Calculated properties

When the (001) face of anglesite (PbSO4) (#62) is calculated with band alignment in G0W0 (on r2SCAN's bands) (remark: about 1.1 eV less on a face of like energy), the ionisation potential of the most stable crystal face from one-shot GW is 9.25 eV and the G0W0 electron affinity of the most stable surface is 2.49 eV.

When In2IrNd (#63) is calculated with r2SCAN meta-GGA, the volume per atom is 23 Å^3/atom.

When the (110) face of pyrochlore Mn2Tl2O7 is calculated with r2SCAN meta-GGA, the surface energy per unit area is 1.2 J/m^2.

We ran r2SCAN meta-GGA on α-B2O3 and found that its clamped-ion permittivity ε∞ computed with the r2SCAN functional is 2.69.

We ran r2SCAN meta-GGA on Cu5Ag3 (P4/mmm) and found that its G is 29 GPa and its Young's modulus E is 82 GPa.

When NbMgN2 (#141) is calculated with r2SCAN meta-GGA, the calculated energy band gap is 0.0 eV.

When SnTiO4 (#113) is calculated with DD-r2SCANH with spin-orbit coupling, the calculated energy band gap is 4.0 eV.

When the (114) surface of Pd7In (I4/mmm) is calculated with r2SCAN meta-GGA (remark: on (114), with the saddle 0.81 eV below the gas), the kinetic barrier to dissociative adsorption of H2S gas with the r2SCAN meta-GGA is 0.00 eV.

When Cr2SiO4 (Fddd) is calculated with r2SCAN meta-GGA, the maximum local moment m_max is 2.88 μ_B, the μ0M is 0.00 T and the energy of the lowest non-ferromagnetic order relative to the ferromagnetic state is -218 meV per magnetic atom.

When Al2Ni5Fe (#65) is calculated with r2SCAN meta-GGA, the volume per atom is 11 Å^3/atom.

When the (10-10) face of Mo3InTe3 (#176) is calculated with r2SCAN meta-GGA, the r2SCAN-calculated energy of nondissociative adsorption of NH3 is -0.39 eV.

We ran r2SCAN+rVV10 on the (100) face of NiTlS (#14) (spin-unpolarized) and found that its ionization energy is 3.7 eV.

We ran r2SCAN+rVV10 on AlMg8 (#139) and found that its volume per atom is 22 Å^3/atom.

When the (201) face of Ga2Mn3O8 (#12) is calculated with r2SCAN+U+rVV10, the surface energy per unit area is 1.3 J/m^2.

When the (310) face of Al12Th (#139) is calculated with r2SCAN meta-GGA, the surface energy per unit area is 1.1 J/m^2.

We ran DFT (PBEsol) on CdP4 (#14) and found that its G is 30 GPa and its Young's modulus E is 77 GPa.

When the (100) face of Bi2Se2S (#62) is calculated with r2SCAN+rVV10, the surface energy per unit area is 0.3 J/m^2.

When Fe3Ga2 (R-3m) (double counting: fixed, kelvin: 600) is calculated with r2SCAN+DMFT at 600 K with a fixed double counting, the proportion of states on the magnetic ions at the poorer edge of the DMFT band gap, defined as 0 if the gap is absent or set by a broad band is 0.00 %.

We ran r2SCAN meta-GGA on FeHf48Mg15N16 (#42) (spin-unpolarized) and found that its calculated density is 10.89 g cm⁻³, its cohesive energy per atom is 5.89 eV per atom and its Fermi-level density of states is 0.517 per eV per atom.

We ran r2SCAN meta-GGA on Hf4GeC2 (#63) and found that its formation enthalpy is -0.9 eV per atom.

We ran r2SCAN meta-GGA on NbTiBi2NdO9 (#4) and found that its bulk modulus is 85 GPa.

When FeCo6Ga3 (P21/m) is calculated with r2SCAN meta-GGA, the G is 93 GPa and the Young's modulus E is 241 GPa.

When Zn3HgTe4 (#121) is calculated with DD-r2SCANH with spin-orbit coupling, the calculated energy band gap is 1.5 eV.

When Ga4ZrC4 (#164) is calculated with r2SCAN meta-GGA, the formation enthalpy is 0.1 eV per atom.

When Dy4Ba3O9 (#155) is calculated with r2SCAN meta-GGA, the formation enthalpy is -3.5 eV per atom.

When the (010) face of AlMg6Li2 (#12) is calculated with r2SCAN meta-GGA, the surface energy per unit area is 0.7 J/m^2.

When Ga3Sr3N5 (#2) is calculated with HSE06 hybrid DFT, the calculated energy band gap is 2.5 eV.

When the (110) surface of RuB4 (Pmmn) is calculated with r2SCAN+rVV10, the surface energy per unit area is 2.2 J/m^2.

We ran r2SCAN meta-GGA on TaZr2Ge2 (#127) and found that its bulk modulus is 156 GPa.

We ran r2SCAN meta-GGA on V2SiO5 (#2) and found that its calculated density is 4.21 g cm⁻³, its energy above the lowest-energy combination of other phases is 19 meV/atom and its cohesive energy per atom is 6.30 eV per atom.

We ran r2SCAN meta-GGA on CuCoZr2Ge2 (#11) and found that its net magnetic moment μ is 0.0 Bohr magnetons per atom.

We ran r2SCAN meta-GGA on the (001) face of Rh3Mg2As3 (#71) and found that its surface energy per unit area is 0.5 J/m^2.